Simulation summary

compound & space group & system & method & remark & result \\
\hline
tetragonal Zr$_2$PdZn$_2$ & P4/mbm & H$_{i}^{0}$ center, 30-atom cell & HSE06 hybrid DFT & - & electronic density of states near the Fermi level (within about 0.4 eV) 0.518 states/eV per atom \\
Hf3Co2Ga4 & P-6 & - & vdW-DF2 & - & electronic density of states near the Fermi level (within about 0.4 eV) 0.515 states/eV per atom \\
Hf2Zr3N4 & P-3m1 & neutral Zr vacancy (6-fold site), 36-atom cell & HSE06 hybrid DFT & - & electronic density of states near the Fermi level (within about 0.4 eV) 0.278 states/eV per atom \\
MgHfPtPd & F-43m & neutral Pt-on-Hf antisite, 32-atom cell & r2SCAN meta-GGA & - & electronic density of states near the Fermi level (within about 0.4 eV) 0.486 states/eV per atom \\
cubic CrFe$_4$Rh & F$\bar{4}$3m & Cr$_{Fe}^{0}$ center, 24-atom cell & BLYP & doubtful & electronic density of states near the Fermi level (within about 0.4 eV) 1.022 states/eV per atom; spin polarization ratio near the Fermi energy -2.80 %; total magnetic moment per cell 20.89 μB; largest local spin magnetic moment μ$_{spin}$ 2.899 μB \\
orthorhombic HfTiZnN & Cmcm & - & GGA-PBEsol & - & electronic density of states near the Fermi level (within about 0.4 eV) 0.442 states/eV per atom; Voigt–Reuss–Hill shear modulus 110.6 GPa; E$_{VRH}$ 272.8 GPa; polycrystalline Poisson's ratio ν (Hill average) 0.233; polycrystalline P-wave velocity 5.788 km s⁻¹; transverse elastic wave velocity in the polycrystal 3.416 km s⁻¹ \\
orthorhombic Ta$_3$B$_4$ & Immm & Nb$_{Ta}$ center (12-fold site), 1 in 15 & TM & - & electronic density of states near the Fermi level (within about 0.4 eV) 0.274 states/eV per atom \\
RuAgO3 & Pmmm & neutral Ag vacancy, 30-atom cell & GGA-PBEsol & - & electronic density of states near the Fermi level (within about 0.4 eV) 0.589 states/eV per atom \\
rhombohedral Ca$_3$Pd$_2$ & R$\bar{3}$ & - & HSE06 hybrid DFT & - & electronic density of states near the Fermi level (within about 0.4 eV) 0.355 states/eV per atom \\
tetragonal V$_5$Se$_4$ & I4/m & Si$_{V}$ center (12-fold site), 10% Si & HSE12 & - & electronic density of states near the Fermi level (within about 0.4 eV) 0.157 states/eV per atom \\
SrCuO2 & Cmcm & Se substituting for Cu, 1 in 8 & GGA-PBEsol & - & electronic density of states near the Fermi level (within about 0.4 eV) 0.192 states/eV per atom \\
orthorhombic Sc$_6$MnGa$_5$ & Immm & Mg$_{Sc}$ center (next to 6 Ga, 2 Mn and 6 Sc), 1 in 12 & GGA-PBEsol & doubtful: it relaxed to a cell whose proportions differ from the given one's by over 8% & electronic density of states near the Fermi level (within about 0.4 eV) 0.463 states/eV per atom \\